DFT results

Formula; Space group; Method; Result
La4Co2Rh; I-42d; r²SCAN; "mean Bader charge (La) 1.07 e; mean Bader charge (Co) -1.35 e; mean Bader charge (Rh) -1.57 e"
MoWGaO6; Pc; r2SCAN+U; "mean Bader charge (Ga) 2.04 e; mean Bader charge (W) 2.91 e; mean Bader charge (Mo) 2.42 e; mean Bader charge (O) -1.23 e"
Zn8Cr; I4/mmm; r²SCAN; "mean Bader charge (Cr) 0.57 e; mean Bader charge (Zn) -0.07 e"
AlGa3NiY; Cmcm; r²SCAN; "mean Bader charge (Y) 1.59 e; mean Bader charge (Ni) -1.24 e; mean Bader charge (Ga) -0.38 e; mean Bader charge (Al) 0.78 e"